## bare C54-TiSi2(001), Ge atom (bonded to 2 Si of the surface) of reacted GeCl4 (split into Ge (on Si) and 4 × Cl (on Ti)), coverage 0.64 per nm²
r2SCAN+rVV10 results
remark: the thin slab distorts; the surface is metastable, as it has a lower form; other products may be lower
bond length Ge-Si (to the surface): 2.48 Å
height above the adsorbate-free surface's top heavy atom: 2.1 Å